DFT results

| formula | system | method | remark | result |
|---|---|---|---|---|
| N2H4* → 2 NH2* step on Rh(111) bearing an adlayer of 3.0 CH2CHCH2/nm² | 1.01 nm² cell | optB88-vdW//rev-vdW-DF2 | the same calculation in rev-vdW-DF2 missed its lab check on clean surfaces' barriers; any barrier to entering the layer is left out | energy of the transition state relative to the gas-phase reactant -0.71 eV |
| the reaction Ru(PhEt)(chd)* → Ru(cyclo[CH2CHCHCHCHCH])(PhEt)* + H* on Ru(0001) precovered with 1.3 PhEt per nm² | 1.59 nm² cell, PhEt: ethylbenzene, chd: 1,3-cyclohexadiene | optB88-vdW//rev-vdW-DF2 | the same calculation in rev-vdW-DF2 missed its lab check on clean surfaces' barriers; any barrier to entering the layer is left out | energy of the transition state relative to the gas-phase reactant -0.71 eV |
| loss of one O atom from adsorbed MoO2Br2 to the Mo(110) surface, leaving MoOBr2* and O*, at a silicon precoverage of 10.7 atoms per nm² | 1.12 nm² cell | rev-vdW-DF2 | this method missed its lab check on clean surfaces' barriers; the barrier may be far too high, as the path may not begin at the reactant's lowest pose; only an estimate, as no saddle converged | energy of the transition state relative to the gas-phase reactant -1.50 eV; energy of the transition state less that on the clean surface, both relative to the gas 3.58 eV |
| reaction AlH3(N(CH3)3)* → AlH2(N(CH3)3)* + H* on Al-terminated θ-CuAl2(001) precovered with 2.2 dmap per nm² | 1.83 nm² cell, dmap: 1-dimethylamino-2-propoxide | optB88-vdW//rev-vdW-DF2 | the same calculation in rev-vdW-DF2 missed its lab check on clean surfaces' barriers; the saddle has no imaginary mode on a rigid slab; the surface itself rearranges | energy of the transition state relative to the gas-phase reactant -0.42 eV |
| loss of one H atom from adsorbed C2H4 to the Ir(111) surface, leaving CH2CH* and H*, at a CH3C precoverage of 3.9 per nm² | 1.03 nm² cell | RPBE//rev-vdW-DF2 | any barrier to entering the layer is left out | energy of the transition state relative to the gas-phase reactant 0.42 eV |
| reaction Al(C2H5)3* → Al(C2H5)2* + C2H5* on Al/Ni-terminated NiAl(110) precovered with 4.3 CO per nm² | 0.94 nm² cell | r2SCAN+rVV10//rev-vdW-DF2 | the same calculation in rev-vdW-DF2 missed its lab check on clean surfaces' barriers | energy of the transition state relative to the gas-phase reactant -1.26 eV; energy of the transition state less that on the clean surface, both relative to the gas -0.08 eV |
| SiBrI3(ads) → SiBrI2(ads) + I(ads) on hexagonal MoSi2(10-11) (Si termination) | - | RPBE//rev-vdW-DF2 | - | energy of the transition state relative to the gas-phase reactant 0.92 eV |
| reaction AlH2(EtCp)* → AlH2* + (EtCp)* on Al/Ir-terminated IrAl(110) | - | rev-vdW-DF2 | this method missed its lab check; the path may rise further; only an estimate, as no saddle converged | energy of the transition state relative to the gas-phase reactant -3.33 eV |